Computed values

a mean-field microkinetic model on RPBE//rev-vdW-DF2 (worse than guessing on published processes) run on Ru growth on Ru(10-15) by thermal ALD with sequential pulses of Ru(η6-ethylbenzene)(η4-1,3-cyclohexadiene) and HCOOH, doses: 10 Pa for 2 s then 100 Pa for 10 s, with 5 s purges, PhEt: ethylbenzene, chd: 1,3-cyclohexadiene (remark: this model missed its lab check; every site acts as a step edge in the model; the precursor already loosens a ligand as it lands; the model has no sink for the precursor's carbon, so any that stays limits growth; no sign that the precursor is stable) finished: upper bound of the ALD temperature window, 50–400 °C scan = 275 °C
a mean-field microkinetic model on r2SCAN+rVV10//rev-vdW-DF2 (worse than guessing on published processes) run on thermal atomic layer deposition of Ir on Ir(111) from Ir(CH2CHCH2)(CO)3 and H2O, with Ir(CH2CHCH2)(CO)3 dosed first, doses: 10 Pa for 2 s then 100 Pa for 10 s, with 5 s purges (remark: this model missed its lab check; the model has no sink for the precursor's carbon, so any that stays limits growth; no sign that the precursor is stable; near this end, growth that counts as self-limited may still rise with the dose) finished: upper bound of the ALD temperature window, 50–400 °C scan = 300 °C